α-cristobalite SiO2(101) with 4.9 single silanols per nm², band of the bend of CH bonded to two C and Hf (mixed with the C-C stretch of CH bonded to two C and Hf; the 2nd highest in wavenumber of 5 such; 2 modes per cell) at the reacting site before the step O-Hf(C5H5)(OH)2* + H2O → O-Hf(OH)3* + CpH (earlier: HfCp(NMe2)3 binds at O-H and loses NMe2 as HNMe2, then H2O replaces the grafted group's NMe2 with OH, releasing HNMe2 (twice)), 1.6 nm² cell by r2SCAN+rVV10 => share of the named motion in the band 76 %
(OH + H)/Si(100)-(2×1) (one pair per dimer, all OH on one side of the row), Cl atom (in Cl2S, which has no bond to the surface; bonded to S; one of 2 alike) of reacted SOCl2 (split into Cl2S (with no bond to the surface) and O (on Si)), coverage 0.85 per nm² by HSE06 ΔSCF on r2SCAN+rVV10 geometries (remark: its lab check passed, but had no case like this; the surface is metastable, as it has a lower form; other products may be lower; less sure, as electrons probably drifted into a level that the hole pulls down) => core-level Cl 2p3/2 binding energy (from the vacuum level of the adsorbate-free surface, calibrated to one measured line) 204.78 eV